Computed values

Zr(NEtMe)4 adsorbed on bare GaN(10-10), coverage 0.55 per nm², intact by r2SCAN+rVV10 (remark: partly dissociated, with a bond stretched by over 18%) => shortest bond from adsorbate Zr to surface N 2.18 Å, shortest bond from adsorbate N to surface Ga 1.97 Å, largest change in Zr-N bond length on adsorption 0.373 Å, largest change in C-N bond length on adsorption 0.048 Å